DFT results

[r2SCAN + Boltzmann transport with a constant mean free path] CuAl2-type dichromium boride, r2SCAN structure (remark: this method missed its lab check; the lattice has imaginary phonons at 295 K in one or more functionals; so anisotropic that a polycrystal's value can lie far from the mean): apparent carrier density from the size of the mean Hall coefficient at 295 K = 3.98 ×10²² cm⁻³, Hall mobility at 295 K per nm of mean free path = 1.78 cm²/(V s)
[PBEsol ΔSCF on r2SCAN+rVV10 geometries] α-cristobalite SiO2(101) with 4.9 single silanols per nm², N atom (in C6H19HfInN3O2; bonded to 2 C and Hf; one of 2 alike) of the adsorbed product of the step In-O-H* + Hf(NMe2)4 → In-O-Hf(NMe2)3* + HNMe2 (earlier: InMe3 binds at O-H and loses Me as CH4, then H2O replaces the grafted group's Me with OH, releasing CH4 (twice)), coverage 0.61 per nm² (remark: not checked against measurements; the product may have lower forms): core-level N 1s binding-energy shift (relative to N bonded to 2 C and Hf in gaseous Hf(NMe2)4) = 0.71 eV
[transition-state theory on r2SCAN+rVV10] W(110) (clean surface), reaction MoCl5 → MoCl4* + Cl* at a full inhibitor layer of dichlorodimethylsilane (bound by SiMe2Cl2 → SiC2H6* + 2 Cl*; 2.0 per nm²), 1.48 nm² cell, gas at 10 Pa (remark: not checked against measurements; an unconfirmed saddle; the inhibitors move aside, over an unknown barrier; with estimated vibrations): log10 of the net rate per site in s⁻¹, ignoring competing reactions (250 °C) = 4.1, log10 of the net rate per site in s⁻¹, ignoring competing reactions (400 °C) = 4.1, log10 of the net rate per site in s⁻¹, ignoring competing reactions (550 °C) = 4.0
[rev-vdW-DF2 with HSE06 band edges] zincblende indium monoantimonide, Cr at an interstitial site, with the pure elements as reservoirs (remark: an unsure finite-size correction; a lower state may be missing; not checked against measurements): formation energy with Fermi level in mid gap = 1.68 eV, most stable charge with Fermi level in mid gap = 1 e
[HSE06 on r2SCAN geometries] amorphous InGaZnO4 (cooled at 3 K/ps), H atom (of a hydroxyl; nearest O at 0.993 and 1.67 Å; its O has Ga at 1.86 Å (which has 4 O), Zn at 1.95 Å (2 O)) at interstitial H (charge -1; as a hydroxyl; nearest metals Ga at 2.4 Å, Zn at 2.5 Å, Ga at 2.5 Å, Zn at 2.7 Å and Zn at 2.8 Å) (remark: such values missed their lab check, which had only other elements; a learned potential made the glass; it may ionize in a larger cell; metals trap two of the electrons, and in HSE06 such forms are almost never as stable as charge +1; includes a lasting rearrangement of the glass): quadrupole coupling C_Q of ²H = 0.207 MHz, field-gradient asymmetry η = 0.08
[ωB97X-D3(BJ)] the gas-phase ligand exchange Ir(acac)(CO)2 + AlH3 → IrH(CO)2 + AlH2(acac), acac: acetylacetonate: Ir-H distance (new bond in the first product) = 1.54 Å, Ir-H Mayer bond order (new bond in the first product) = 0.97, Hirshfeld charge on the Ir in the first product = -0.01 e, Al-O distance (new bond in the second product) = 1.84 Å, Al-O Mayer bond order (new bond in the second product) = 1.38, Hirshfeld charge on the Al in the second product = 0.41 e
[HSE06] an O vacancy in amorphous Ga2O3, 180-atom sample no. 5 (remark: a learned potential made the glass; not checked against measurements): long-range migration barrier from the deepest site (charge +2) = 2.12 eV
[r2SCAN with HSE06 band edges] hexagonal lanthanum sesquioxide in P-3m1, Se replacing O, on the 1a site with 6 La + 6 O neighbours at a mean 2.94 Å, in the growth that favours it most, with chemical potentials relative to the elements of -0.25 eV for Se and -1.69 eV for O (remark: not converged with the cell's size; not checked against measurements): formation energy with Fermi level at valence band top (charge -1) = 6.65 eV
[LAK + Boltzmann transport with a constant mean free path] D0a NbNi3, r2SCAN structure, axes a < c < b (remark: the same calculation in r2SCAN missed its lab check; a component's sign depends on the scattering that is assumed; so anisotropic that a polycrystal's value can lie far from the mean): ordinary weak-field Hall coefficient at 295 K (negative if electron-like) (field along a) = 2.66 ×10⁻¹⁰ m³/C, ordinary weak-field Hall coefficient at 295 K (negative if electron-like) (field along b) = 3.24 ×10⁻¹⁰ m³/C, ordinary weak-field Hall coefficient at 295 K (negative if electron-like) (field along c) = -0.271 ×10⁻¹⁰ m³/C, ordinary weak-field Hall coefficient at 295 K (negative if electron-like) (averaged over directions) = 1.88 ×10⁻¹⁰ m³/C
[r2SCAN with spin–orbit coupling + Boltzmann transport] α-ThSi2-type lanthanum disilicide in I4_1/amd (remark: the same calculation in r2SCAN missed its lab check): phonon-limited resistivity at 673 K (along a) = 52.8 μΩ cm, phonon-limited resistivity at 673 K (along c) = 56.4 μΩ cm, phonon-limited resistivity at 673 K (averaged over directions) = 54.0 μΩ cm
[PBEsol ΔSCF on r2SCAN+rVV10 geometries] clean TiN(100), surface Ti atom (bonded to 5 N, and to F of the adsorbate; 0.1 Å above the adsorbate-free surface's top heavy atom; one of 2 alike) beside reacted XeF2 (split into Xe (on Ti) and 2 × F (on Ti)), coverage 0.86 per nm² (remark: its lab check passed, but had no case like this; its calibration, in a metal, may not carry over; other products may be lower): core-level Ti 2p3/2 binding energy (from the Fermi level, calibrated to one measured line) = 455.56 eV
[r2SCAN-D4//PBE0-D3(BJ)] gas-phase reaction TiCl3 → TiCl2 + Cl: reaction enthalpy at 298 K = 455.6 kJ/mol
[TASK on r2SCAN geometries] 3C-SiC (F-43m) with Ga on 1.56% of the C sites (7.6×10²⁰ cm⁻³), periodic array of neutral dopants, at the undoped r2SCAN lattice, no spin-orbit coupling (remark: not checked against measurements): theoretical mean energy of the second-lowest majority-spin impurity band in the gap (above the valence band edge) = 1.06 eV, theoretical bottom of the second-lowest majority-spin impurity band in the gap (above the valence band edge) = 0.90 eV, theoretical top of the second-lowest majority-spin impurity band in the gap (above the valence band edge) = 1.22 eV, filling of the second-lowest majority-spin impurity band in the gap = 100 %, share on Ga of the second-lowest majority-spin impurity band in the gap = 29 %, share on Ga's neighbors of the second-lowest majority-spin impurity band in the gap = 23 %
[HSE06] Ge_2Si≡Ge• near SiO2 on relaxed Si0.25Ge0.75(001), 0.5 Å into the Si0.25Ge0.75 from interface 2, total charge +1, reaction: Ge-H + H on an anion → bare Ge + H2 (remark: one path at one site in one model; this method missed its lab check): forward barrier = 0.65 eV, reverse barrier = 0.38 eV, reaction energy (final less initial state) = 0.27 eV
[r2SCAN-D4//ωB97X-D3(BJ)] gas-phase dissociative ionization e⁻ + 1,3-C4F6 → CF2CFCCF2 + F⁺ + 2 e⁻, parent molecule: hexafluoro-1,3-butadiene: thermochemical threshold energy at 0 K = 21.89 eV
[vdW-DF2] atomic S adsorbed on clean Mo(110), coverage 0.89 per nm²: shortest bond from adsorbate S to surface Mo = 2.45 Å
[HSE06] diamond cubic elemental silicon in Fd-3m, N-Sn pair (N_{Si}–Sn_{Si}), in its lowest form at each charge: relaxation volume (charge 0) = -12.1 Å³, slope of the formation energy with tensile biaxial strain in the (001) plane (charge 0) = 93 meV/%, slope of the formation energy with tensile strain under uniaxial stress along [110] (charge 0, minimum over orientations) = 2 meV/%, slope of the formation energy with tensile strain under uniaxial stress along [110] (charge 0, maximum over orientations) = 85 meV/%
[HSE06-D3//r2SCAN+rVV10] HI/α-Al2O3(0001) adsorption system, fluorinated surface with 15.3 bridging fluorine atoms/nm², coverage 0.73 per nm², intact (remark: not checked against measurements): adsorption energy (negative if bound) = -0.24 eV
[r2SCAN on r2SCAN+rVV10 geometries] clean RuAl(110), surface Ru atom (bonded to 6 Al and 4 Ru, and to Cl of the adsorbate; 0.1 Å above the adsorbate-free surface's top heavy atom; one of 3 alike) beside reacted GeCl4 (split into ClGe (on Ru) and 3 × Cl (on Al and Ru)), coverage 1.00 per nm² (remark: other products may be lower): Bader charge of Ru (ground state) = -1.52 e, Bader charge of Ru (with the core hole, counting its charge) = -1.39 e, range of the initial-state Ru 3d5/2 shifts over the like atoms (highest less lowest) = 0.07 eV
[TASK] α-Rh2As (remark: not checked against measurements): product ρλ of resistivity and mean free path (constant mean free path) = 10.3 ×10⁻¹⁶ Ω m²
[r2SCAN+rVV10 with spin–orbit coupling] H on S's site in free-standing monolayer 1T-ZrS2 (remark: a shallow level, mostly set by the cell's size; depends on the cell's size; such values missed their lab check): transition level above valence band (+1/0) = 1.29 eV, transition level below conduction band (+1/0) = 0.20 eV, transition level relative to the vacuum level (+1/0) = -5.46 eV
[HSE06 on r2SCAN geometries] amorphous InGaZnO_x (In/Ga/Zn molar ratio 1/2/1), O atom (bonded to 3 In and 1 Zn; 3.88 Å from the defect) at an O vacancy (charge 0; the missing O was bonded to 1 In, 1 Ga and 1 Zn; nearest metals Ga at 1.6 Å, Zn at 1.8 Å, In at 2.0 Å, Zn at 3.4 Å and Ga at 3.5 Å) (remark: such values missed their lab check; a learned potential made the glass): quadrupole coupling C_Q of ¹⁷O = -2.66 MHz
[r2SCAN+rVV10] Sc-doped wurtzite AlN (41.7% of cations replaced), dopants in full columns along [0001], stress-free, Al28Sc20N48 cell (remark: this method missed its lab check): optical permittivity perpendicular to c = 5.18, optical permittivity along c = 5.40
[HISS] monoclinic zirconium(IV) oxide, missing Zr atom, net spin 0 μB at charge -2 and 1 μB at charge -3, in a metastable form at charge -3 (remark: one charge is never the lowest (negative U); a lower electronic state was found; the carrier changes its orbital on the way; one vibration describes it poorly; from an extrapolated curve; such barriers missed their lab check, and real ones can be far lower): Marcus capture barrier (electron capture at charge -2) = 0.08 eV
[LAK ΔSCF on r2SCAN geometries] amorphous indium-zinc oxide (5:1 In:Zn), O atom (neighbours Zn at 2.00 Å (which has 4 O), In at 2.06 Å (4 O), In at 2.18 Å (6 O), In at 2.33 Å (6 O); 3.22 Å from the defect) at an O vacancy (charge 0; the missing O was bonded to 3 In and 1 Zn; nearest metals In at 1.8 Å, Zn at 2.4 Å, In at 2.6 Å, In at 2.7 Å and In at 3.0 Å) (remark: not checked against measurements; a learned potential made the glass; it may ionize in a larger cell): core-level O 1s binding-energy shift (relative to its element's mean in the defect-free film) = 0.48 eV
[ωB97X-D3(BJ)] gaseous TaCl4(OtBu)⁻, doublet, anion of: (tert-butoxo)tetrachlorotantalum: shortest Ta-Cl distance (center to ligand) = 2.367 Å, longest Ta-Cl distance (center to ligand) = 2.441 Å, Ta-O distance = 1.852 Å, smallest Cl-Ta-Cl angle = 88 degrees, largest Cl-Ta-Cl angle = 174 degrees, smallest Cl-Ta-O angle = 92 degrees
[rev-vdW-DF2] cyclo[C(CH2CH3)CH2CH2CHCHCH](ads) on Ru(10-15): shortest bond from adsorbate C to surface Ru = 2.19 Å, longest C-C bond length within the adsorbate = 1.54 Å
[PBEsol on r2SCAN geometries] single Mg impurity atom in amorphous BN with sp² bonding, charge 0, mean over cells' lowest sites (remark: not checked against measurements; the glass is a bond-switching model; the glass settled further in some cells; this method may prefer other sites): solution energy (against bulk Mg) = -1.86 eV, solution energy (against a free Mg atom) = -3.57 eV
[RPBE] Cl substituting for Si at the coincidence interface of C54 TiSi2(001) with Ti-terminated TiN(111), one solute atom per 1.38 nm², matched at 7:19 surface cells, rotated by 4.2°, TiN strained by -3.1% and -3.6%, with a the shortest axis and c the longest (remark: the same calculation in r2SCAN missed its lab check; an idealized interface, with no sites tried inside the TiN; the host has moments that may be an artifact; the interface was relaxed in a higher electronic state; the fracture surfaces are metastable; the conductor would break within itself first): Rice-Wang change in the work of separation per solute atom (negative if embrittling) (solute on the TiN fracture surface) = -2.90 eV
[r2SCAN+rVV10] Si0.5Ge0.5(100)-(2×1), one H per dimer atom, with 0.8 HF nm⁻² adsorbed, 1.23 nm² cell (remark: a rebuilt layer, which a real surface needn't reach; one random arrangement of the alloy): mean Bader charge before the modification (surface Ge bonded to 1 H of the added atoms) = 0.14 e, mean Bader charge after the modification (surface Ge bonded to 1 H of the added atoms) = 0.51 e, mean length of the intact back bonds to Ge, Si before the modification (surface Ge bonded to 1 H of the added atoms) = 2.421 Å, mean length of the intact back bonds to Ge, Si after the modification (surface Ge bonded to 1 H of the added atoms) = 2.408 Å
[scalar-relativistic MP2] two-atom system of uncharged P and Cu in free space, lowest electronic state found, classical scattering by the repulsive part of the potential, by centre-of-mass energy (remark: not checked against measurements): momentum-transfer cross section (at 100 eV) = 2.90 Å², momentum-transfer cross section (at 300 eV) = 1.76 Å², momentum-transfer cross section (at 1000 eV) = 0.912 Å², momentum-transfer cross section (at 3000 eV) = 0.426 Å²
[optB88-vdW//rev-vdW-DF2] reaction Ru(acac)(CO)* → Ru(CO)* + acac* on Ru/Si-terminated CsCl-type RuSi(110), acac: acetylacetonate (remark: this method puts whole depositions too far uphill): reaction energy (each species adsorbed separately) = 0.91 eV